Computed values

Within PET-MAD-S 1.6 (machine-learned potential), V2Ta3C5 (C2/m) is found to have a Hill shear modulus of 149.4 GPa, an aggregate Young's modulus Y (VRH) of 372.1 GPa, a Hill-averaged Poisson ratio of 0.245, an aggregate compressional wave velocity VP of 6.248 km s⁻¹, a polycrystalline transverse sound velocity of 3.631 km s⁻¹ and a ΘD (elastic) of 550.9 K.